Q: What does LAK ΔSCF on r2SCAN geometries give for an In atom (neighbours O at 2.07, 2.10, 2.12, 2.13 and 2.15 Å; nearest metal Zn at 3.04 Å) in non-crystalline In-Zn oxide of metal composition In:Zn = 1:5 (no defects, quench #2) (remark: not checked against measurements; a learned potential made the glass)?
A: The In 3d core-level binding energy shift relative to the In average in the defect-free film is -0.16 eV.

Q: What does CCSD(T) with measured sublimation enthalpies give for the reaction Mo(CH2CHCH2)4(g) + (CH3)3CNH2(g) → Mo(s) + 14/3 CH3CHCH2(g) + CH3CN(g)?
A: The ΔH_rxn(298 K) is -0.33 eV.

Q: What does rev-vdW-DF2 give for cyclo[CH(SiI3)CHCHCHCH]_ads → cyclo[CH(SiI2)CHCHCHCH]_ads + I_ads at the Co/Si-terminated CoSi(100) surface (remark: the barrier may be too low, as DFT didn't follow the whole path)?
A: The Si-I bond length in the transition state (breaking bond) is 2.94 Å, the imaginary frequency of the transition state (magnitude, rigid slab) is 20 cm^-1, the net charge on the adsorbate at the saddle point (Bader partitioning) is -0.60 e and the zero-point energy correction to the forward activation energy is -0.01 eV.

Task: estimate the ωB97M-V//ωB97X-D3(BJ) result for the gas-phase dissociation W(OMe)4⁺ → W(OMe)3⁺ + OCH3 (remark: not checked against measurements).
Answer: energy of dissociation at 0 K 3.32 eV

Task: estimate the PBEsol + Boltzmann transport with a constant mean free path result for Nb3Sb (Pm-3n) (after r2SCAN structural relaxation) (remark: the same calculation in r2SCAN missed its lab check; the mean Hall coefficient's sign depends on the scattering that is assumed).
Answer: ordinary Hall coefficient R0 in the weak-field limit at 295 K (negative for electron-like carriers) 4.21 ×10⁻¹⁰ m³/C

Q: What does LAK + Boltzmann transport with a constant mean free path give for CaNi12B6 (R-3m) (after r2SCAN structural relaxation) (remark: the same calculation in r2SCAN missed its lab check)?
A: The Hall carrier concentration nH at 295 K (from the magnitude of the mean RH) is 11.3 ×10²² cm⁻³ and the Hall mobility at 295 K divided by the mean free path in nm is 0.390 cm2/V·s.

Q: What does DFT (PBEsol) give for Ca(i) migration in beta-Ga2O3 (C2/m) (path: the lowest for long-range travel along one line, charge +2) (remark: a rival form or path lies close; not checked against measurements)?
A: The activation volume for migration (positive when the barrier increases with pressure) is 4.6 Å³, the ∂Em/∂ε_biax in the (001) plane, tensile strain positive is -182 meV/% and the strain derivative of the migration barrier for uniaxial stress along [100] (tensile strain positive) is -105 meV/%.

Task: estimate the DFT (r2SCAN) result for fluorine interstitial (F_i) in a-In-Ga-Zn-O with In:Ga:Zn = 1:3:6 (total charge -1, fluoride configuration, first shell of F: 3 Zn at 2.00, 2.19 and 2.26 Å) (remark: a learned potential made the glass).
Answer: highest local vibrational mode frequency of the defect (harmonic, frozen host) 320 cm^-1 and Bader charge on that F atom -0.81 e

Task: estimate the DFT (r2SCAN) result for an O atom (bonded to 3 In and 1 Zn; 2.54 Å from the defect) at an O vacancy holding two H (charge 0; as one H on metal and a hydroxyl; the missing O was bonded to 3 In; nearest metals In at 2.0 Å, In at 2.1 Å, In at 2.3 Å, Zn at 3.0 Å and Zn at 3.2 Å) in InGaZnO4 in the amorphous state (remark: not checked against measurements; a learned potential made the glass; it may ionize in a larger cell; includes a lasting rearrangement of the glass; with the core hole its sign may differ).
Answer: initial-state oxygen 1s core-electron binding energy minus its mean value in the film without defects 0.13 eV and defect-induced initial-state shift in the O 1s binding energy of the same atom 0.02 eV

Task: estimate the DFT (PBEsol) result for polar orthorhombic ZrO2 (space group 29) with cation-site Mg at 6.25% and compensating O vacancies on 3.12% of the O sublattice (Zr30Mg2O62 SQS (one configuration), (001) film, in-plane strain 0% biaxial, single domain, long axis labelled 1, polarization axis labelled 3 with its sense taken from the fluorite parent) (remark: not checked against measurements).
Answer: elastic stiffness C11 291 GPa, elastic stiffness C22 363 GPa, elastic stiffness C33 364 GPa, elastic stiffness C23 126 GPa, elastic stiffness C13 91 GPa and elastic stiffness C12 131 GPa

Q: What does harmonic transition-state theory on optB88-vdW//rev-vdW-DF2 give for the elementary step CH3NC(CH3)NCH2* + * → CH3NC(CH3)NCH* + H* on Ru(0001) (remark: the same calculation in rev-vdW-DF2 missed its lab check on barriers)?
A: The log10(k1/s⁻¹), forward step, T = 200 °C is 8.4, the log10(k1/s⁻¹), forward step, T = 300 °C is 9.2, the log10(k1/s⁻¹), forward step, T = 400 °C is 9.8, the log10 of the site-normalized backward rate constant in s⁻¹ at unit coverages, 300 °C is 7.3 and the log10 of the reactive uptake coefficient per gas-surface collision at T = 300 °C is 0.0.

Q: What does RPBE on r2SCAN geometries give for platinum diffusing by the vacancy mechanism in RuAl (Pm-3m) (on the Ru sublattice, in a pair with one Ru vacancy) (remark: not checked against measurements; activation energies built on it missed their lab check)?
A: The migration barrier in all three dimensions is 2.21 eV and the highest saddle-point energy for solute jumps, relative to the most stable solute–vacancy pair is 2.18 eV.

Q: What does DFT (r2SCAN) give for a boron interstitial (B(i)) in monoclinic HfO2 (P2_1/c) (q = +1)?
A: The mean QTAIM charge q(O) of 2 atoms 1.4 Å from the centre of the defect is -1.50 e, the Q_Hf (Bader, single atom at r = 2.4 Å from the defect centre) is 2.54 e, the Q_O (Bader, single atom at r = 2.5 Å from the defect centre) is -1.33 e, the Bader charge of one O atom 2.6 Å from the defect center (lower value of the 2 types at that distance) is -1.36 e, the O QTAIM charge (single atom, 2.6 Å from the defect centre, higher-valued of 2 site types there) is -1.28 e and the Q_Hf (Bader, single atom at r = 2.6 Å from the defect centre) is 2.62 e.

Task: estimate the HSE06 on r2SCAN geometries result for a Ga atom (bonded to 4 O; 3.99 Å from the defect) at interstitial H (charge +1; as a hydroxyl; nearest metals Ga at 2.4 Å, Ga at 2.4 Å, Ga at 2.9 Å, Ga at 3.1 Å and Ga at 3.7 Å) in non-crystalline Ga-Zn oxide of metal composition Ga:Zn = 1:1 (remark: such values missed their lab check; a learned potential made the glass).
Answer: nuclear quadrupole coupling constant C_Q of ⁷¹Ga 15.3 MHz

Task: estimate the r2SCAN+rVV10 result for the reaction BCl3 → BCl2* + Cl* (opening one of the surface's Si-O bonds) on amorphous SiO2 dried to 1.4 free OH per nm², with strained Si atoms exposed (1.45 nm² supercell) (remark: this method missed its lab check on barriers; one patch of a glass that a learned potential made; the slab has a lower form).
Answer: activation barrier relative to the adsorbed state 0.29 eV and ETS relative to the separated reactants -0.31 eV

Task: estimate the DFT (r2SCAN) result for Lu-doped wurtzite Al0.83Sc0.17N with Lu on 8.33% of cation sites (no applied stress, one SQS realization with cell contents Al36Sc8Lu4N48, uniformly poled (one domain)) (remark: the same calculation in r2SCAN+rVV10 missed its lab check).
Answer: piezoelectric strain constant d33 13.5 pm/V, piezoelectric strain constant d31 -5.1 pm/V, piezoelectric strain constant d15 -2.6 pm/V and effective thin-film piezoelectric constant d33,f, clamped in plane, along c 8.34 pm/V